First-principles data

At the r2SCAN meta-GGA level, Cu_Zn (site 2 of 3) in orthorhombic Ba2Au3Zn4Sn in No. 21 (substituted fraction x = 1/12) shows a unit-cell edge length a of 6.518 Å, a length of lattice vector b of 6.545 Å, a lattice parameter c of 10.83 Å, an average bond length at the dopant site (4 nearest neighbors) of 2.646 Å and a volume change per atom of -0.562 %.
According to r2SCAN meta-GGA, tetragonal HfTa2Si2 in No. 127 has a B0 of 200 GPa.